Calculated properties

Within ωB97M-V/SMD//B3LYP-D4, the aqueous oxidation of the Si-Si bond of SiF3-SiH2BH3⁻ (a cluster model of boron-doped silicon) by HO2⁻ (microsolvated by 3 additional H2O, c(etchant) = 1 mol/L, oxidation in multiple steps) (remark: this method missed its lab check; no saddle was found, so a constrained structure stands in for it; continuum solvation is poor at so high a charge) is found to have an electronic energy of the first transition state (Si-O bond formation) relative to the separated reactants of -22.4 kJ mol⁻¹.

wet-etch cleavage of the Sn–O linkage of Sn(OH)3–OIn(OH)2(H2O) by HF2⁻ in water, a cluster model of an oxide of In, Ga, Zn or Sn such as IGZO or ITO (with 3 extra explicit water molecules and 1 M etchant, route where the new group first attaches to the metal) was studied in ωB97M-V/SMD//B3LYP-D4 (remark: this method missed its lab check; includes the metal's uptake of water; the metal may hold too few waters; forms with a further bridge, which can be much lower, were left out), where its electronic energy of the first transition state (Sn-F bond formation) relative to the separated reactants equals -154.0 kJ mol⁻¹ and its relative electronic energy of TS2 (Sn–F bond forming, separated reactants = 0) equals -171.9 kJ mol⁻¹.